Simulation summary

S on N's site next to a vacancy of Ga in wurtzite GaN (P63mc) (charge -1, spin 1/2, about C1 symmetry, nucleus: Ga with 4 N at 1.92 to 1.95 Å, 1.94 Å from the atom with the most spin) was studied in PBEsol on HSE06 geometries (remark: the isotropic part lacks core polarization), where its ⁶⁹Ga isotropic hyperfine coupling equals -73.2 MHz and its b(⁶⁹Ga) (axial hf term, A∥ = a + 2b) equals 3.11 MHz.